Computed values

Within r²SCAN, a neutral nickel vacancy defect (v_Ni) in Hf3NiPt2Sn3 (space group Imm2) (Ni-rich) is found to have a formation energy of 2.62 eV. A (213) slab of AlCo2SbTa2 (space group I-42d) (without spin polarization) was studied in r²SCAN+rVV10 (remark: may be polar), where its surface energy equals 2.77 J/m². As5Si5Ti4W (space group P4/n) was studied in r²SCAN, where its bulk modulus equals 145 GPa. BrClGa (space group C2/m) was studied in rev-vdW-DF2, where its density equals 3.44 g/cm³ and its energy above competing phases equals 38 meV/atom. Within r²SCAN, InO12Te6Ti15Tl2 (space group P4/mmm) (remark: the magnetic order is undecided) is found to have a magnetic moment of 0.00 μB per atom. Ge5Hf2O24Sr8Ti (space group I4_1/amd) was studied in r²SCAN, where its formation energy equals -2.88 eV per atom. The (310) surface of TbFe4P12 (space group Im-3) (no spin) was studied in r²SCAN, where its work function equals 4.23 eV. Within an optimally tuned hybrid (PBE-based, with a spin-orbit correction), Pb2TiO6 (space group Pbcn) is found to have a calculated excess of the least direct gap over the band gap, by the optimally tuned hybrid of 0.00 eV. Ag19Br24GaLi4 (space group P3m1) was studied in HSE06, where its calculated least direct gap equals 2.23 eV. GeNi4O28Re4Te2Ti (space group P312) was studied in r²SCAN, where its largest atomic moment equals 1.66 μB, its magnetisation equals 0.00 T and its lead of parallel spins over the best other order equals -3 meV per magnetic atom. Interstitial hydrogen (H_i) in cadmium metaarsenate (space group P321) was studied in the study of a defect in DD-RSH-CAM (with r²SCAN+rVV10's lattice and size correction), where its formation energy of interstitial H⁺ at the valence-band top, from H2 gas, by DD-RSH-CAM equals -3.90 eV. Within r²SCAN, CoCs2Mg2O12Sb3 (space group P-1) is found to have a formation energy of -1.90 eV per atom.